[DFT (r2SCAN)] Ru3Cu2NiAl6 (space group Cmmm), -3.6% uniaxial strain along [010]: cell volume per atom = 13 A^3/atom
[DFT-PBE] InGa2P3 (space group P3m1), -3.6% biaxial strain in the (11-20) plane, other dimensions held: strain energy = 34.27 meV/atom, average of the two in-plane principal stresses (tension taken as positive) = -7.244 GPa
[DFT-PBE] GeSi13 (space group Cm): direction-averaged hole mass mh (harmonic mean) = 0.216 mₑ
[DFT-PBEsol] TiHfCN (space group R3m): cell volume per atom = 11 A^3/atom
[PBE0@PBE] RbPb2I5 (space group I4/mcm): calculated energy gap = 3.4 eV
[DFT (LDA)] wurtzite MgTe (space group P63mc), +1.6% biaxial strain in the (11-20) plane: average of the two in-plane principal stresses (tension taken as positive) = 0.823 GPa
[PBE+U] LuSmIn2 (space group Fm-3m) (remark: not the ground state): magnetic moment = 1.5 μ_B/atom
[DFT (LDA)] cubic perovskite MgZrO3 (remark: doubtful): direction-averaged hole mass mh (harmonic mean) = 1.564 mₑ
[DFT-PBEsol] SrCaGa2H2F8 (space group I4/mmm), -1% biaxial strain in the (100) plane (remark: doubtful): direction-averaged hole mass mh (harmonic mean) = 7.779 mₑ, strain energy = 1.806 meV/atom
[PET-OMAD-S (machine-learned potential)] HfTiC2 (space group C2/m), +3.6% biaxial strain in the (100) plane: strain energy = 40.47 meV/atom, average of the two in-plane principal stresses (tension taken as positive) = 15.88 GPa
[DFT (LDA)] Zn7S2Se5 (space group R3m), +0.75% uniaxial strain along [0001]: cell volume per atom = 21 A^3/atom
[DFT (r2SCAN)] HfSnSi2O8 (space group Pm), on the lattice of SnGeSi2O8: calculated smallest direct gap = 3.190 eV